Formula; Symmetry; Theory; Remark; Result
trigonal ZrNiZnAl; No. 164; PET-OMat-S (machine-learned potential); -; "elastic stiffness coefficient c44 64.71 GPa; Poisson's ratio (Hill) 0.284; isotropic aggregate VP 5.558 km/s; polycrystalline transverse sound velocity 3.053 km/s; ΘD (elastic) 403.2 K"
hexagonal CaRh3InGe; No. 187; PET-MAD-S 1.6 (machine-learned potential); -; "elastic stiffness coefficient c44 59.04 GPa; Poisson's ratio (Hill) 0.316; isotropic aggregate VP 4.888 km/s; polycrystalline transverse sound velocity 2.536 km/s; ΘD (elastic) 318.9 K"
tetragonal LaTi2AlC; No. 123; PET-OMat-S (machine-learned potential); -; "elastic stiffness coefficient c44 28.61 GPa; Poisson's ratio (Hill) 0.279; isotropic aggregate VP 5.831 km/s; polycrystalline transverse sound velocity 3.228 km/s; ΘD (elastic) 400.8 K"
tetragonal TaFeRh2; No. 123; MACE-MPA-0 (machine-learned potential); -; "elastic stiffness coefficient c44 132.0 GPa; Poisson's ratio (Hill) 0.297; isotropic aggregate VP 5.525 km/s; polycrystalline transverse sound velocity 2.968 km/s; ΘD (elastic) 406.6 K"
hexagonal ScHBrI; No. 186; PET-MAD-S 1.6+D3(BJ) (machine-learned potential); -; "elastic stiffness coefficient c44 9.16 GPa; Poisson's ratio (Hill) 0.235"
rhombohedral In2PSb; No. 160; LDA; -; "elastic stiffness coefficient c44 22.88 GPa; Poisson's ratio (Hill) 0.303; theoretical Vickers hardness (Hv, empirical model) 3.796 GPa; isotropic aggregate VP 4.041 km/s; polycrystalline transverse sound velocity 2.149 km/s; ΘD (elastic) 232.3 K"
tetragonal RhZn2Al; No. 119; PET-OMat-S (machine-learned potential); -; "elastic stiffness coefficient c44 71.19 GPa; Poisson's ratio (Hill) 0.342"
trigonal Ta4V2C3; No. 156; PET-OMAD-S (machine-learned potential); -; "elastic stiffness coefficient c44 75.36 GPa; Poisson's ratio (Hill) 0.305; isotropic aggregate VP 5.354 km/s; polycrystalline transverse sound velocity 2.834 km/s; ΘD (elastic) 404.9 K"
tetragonal CoPtNi2N; No. 123; MACE-MPA-0 (machine-learned potential); not the ground state; "elastic stiffness coefficient c44 88.14 GPa; highest zone-center phonon frequency of the computed cell 504.0 cm⁻¹; Poisson's ratio (Hill) 0.334; isotropic aggregate VP 5.223 km/s; polycrystalline transverse sound velocity 2.606 km/s; ΘD (elastic) 393.1 K"
rhombohedral PbCdSeTe; No. 160; PET-OMAD-S (machine-learned potential); -; "elastic stiffness coefficient c44 25.33 GPa; Poisson's ratio (Hill) 0.314; isotropic aggregate VP 3.141 km/s; polycrystalline transverse sound velocity 1.635 km/s; ΘD (elastic) 180.4 K"
tetragonal Ti2PdAl8; No. 123; EAM (force field); doubtful: it relaxed to a cell whose proportions differ from the given one's by over 8%; "elastic stiffness coefficient c44 30.15 GPa; Poisson's ratio (Hill) 0.354; isotropic aggregate VP 5.291 km/s; polycrystalline transverse sound velocity 2.514 km/s; ΘD (elastic) 323.9 K"
Hf3ZrPd2; P4mm; PET-OMat-S (machine-learned potential); -; "elastic stiffness coefficient c44 58.97 GPa; Poisson's ratio (Hill) 0.356; isotropic aggregate VP 3.893 km/s; polycrystalline transverse sound velocity 1.839 km/s; ΘD (elastic) 228.1 K"
rhombohedral BaCaBiTaO6; No. 146; MACE-MPA-0+D3(BJ) (machine-learned potential); -; "elastic stiffness coefficient c44 43.82 GPa; Poisson's ratio (Hill) 0.311; isotropic aggregate VP 5.021 km/s; polycrystalline transverse sound velocity 2.627 km/s; ΘD (elastic) 353.2 K"
CdHgZn2S4; I-42m; PET-OMat-S (machine-learned potential); -; "elastic stiffness coefficient c44 33.27 GPa; Poisson's ratio (Hill) 0.320; isotropic aggregate VP 4.223 km/s; polycrystalline transverse sound velocity 2.171 km/s; ΘD (elastic) 253.9 K"
trigonal Al3In3P4As2; No. 156; PET-OMAD-S (machine-learned potential); -; "elastic stiffness coefficient c44 28.27 GPa; Poisson's ratio (Hill) 0.295; theoretical Vickers hardness (Hv, empirical model) 4.891 GPa; isotropic aggregate VP 5.225 km/s; polycrystalline transverse sound velocity 2.816 km/s; ΘD (elastic) 325.9 K"
LaIrZn; P-6m2; HSEsol; -; elastic stiffness coefficient c44 28.15 GPa
tetragonal ScZr2Si; No. 119; PET-OMAD-S (machine-learned potential); -; "elastic stiffness coefficient c44 50.60 GPa; Poisson's ratio (Hill) 0.296"
Ga3PAsSb; P3m1; GGA-PBEsol; -; "elastic stiffness coefficient c44 34.57 GPa; Poisson's ratio (Hill) 0.248; theoretical Vickers hardness (Hv, empirical model) 5.958 GPa; isotropic aggregate VP 4.803 km/s; polycrystalline transverse sound velocity 2.780 km/s; ΘD (elastic) 319.9 K"
YAuTe2; R-3m; PET-OMat-S (machine-learned potential); -; "elastic stiffness coefficient c44 2.24 GPa; Poisson's ratio (Hill) 0.411"
tetragonal CuAl3As2Te2; No. 115; SevenNet-l3i5 (machine-learned potential); -; "elastic stiffness coefficient c44 33.90 GPa; Poisson's ratio (Hill) 0.306; isotropic aggregate VP 4.601 km/s; polycrystalline transverse sound velocity 2.431 km/s; ΘD (elastic) 274.0 K"
hexagonal W4AlC2As; No. 187; MACE-MPA-0 (machine-learned potential); doubtful: the cell is unstable against strain in DFT; "elastic stiffness coefficient c44 100.1 GPa; Poisson's ratio (Hill) 0.306; isotropic aggregate VP 4.857 km/s; polycrystalline transverse sound velocity 2.566 km/s; ΘD (elastic) 362.0 K"
trigonal La3SbBi2; No. 164; MACE-MPA-0 (machine-learned potential); -; "elastic stiffness coefficient c44 40.52 GPa; Poisson's ratio (Hill) 0.237; isotropic aggregate VP 3.505 km/s; polycrystalline transverse sound velocity 2.056 km/s; ΘD (elastic) 204.5 K"
rhombohedral VTa2N3; No. 155; PET-MAD-S 1.6 (machine-learned potential); -; "elastic stiffness coefficient c44 205.6 GPa; Poisson's ratio (Hill) 0.238; isotropic aggregate VP 7.125 km/s; polycrystalline transverse sound velocity 4.178 km/s; ΘD (elastic) 636.6 K"
tetragonal Cd2AgAlTe4; No. 121; PET-OMAD-S (machine-learned potential); -; "elastic stiffness coefficient c44 21.87 GPa; Poisson's ratio (Hill) 0.340; isotropic aggregate VP 3.410 km/s; polycrystalline transverse sound velocity 1.680 km/s; ΘD (elastic) 176.8 K"